{"compound": "monoclinic Ni2NbTiSi4", "space_group": "P2/m", "method": "DFT (PBEsol)", "remark": "doubtful: it includes the strain energy of another functional's geometry", "formation energy from the elements [eV atom⁻¹]": -0.53}
{"compound": "orthorhombic TaTiGe2Si2", "space_group": "F222", "method": "AM05", "formation energy from the elements [eV atom⁻¹]": -0.51}